hybrid DFT (HSE06) run on BaAgAuTe2 in Cmme finished: calculated min. direct gap = 1.463 eV
PET-OMat-S (machine-learned potential) run on rhombohedral ScAgSeTe in R-3m, No. 166 finished: volume per atom = 25.1 Å^3/atom
DFT (r2SCAN) run on monoclinic Li2HfBr2I4 in C2/m, No. 12 (remark: doubtful) finished: orientationally averaged effective hole mass (harmonic average) = 1.512 m0
HISS run on hexagonal RbBrF2 in P63/mmc, No. 194, +2% biaxial strain in the (0001) plane (remark: without LO-TO splitting) finished: highest-frequency Γ mode without LO–TO splitting = 520 1/cm